{"formula": "single Ni adatom on uncoated GaAs(110)", "xc": "r²SCAN+rVV10", "remark": "this method missed its lab check on barriers; the adatom is metastable, as it's lower once it enters or rearranges the surface; it may sink or react before it hops", "hopping diffusion barrier in the easiest direction [eV]": 0.609}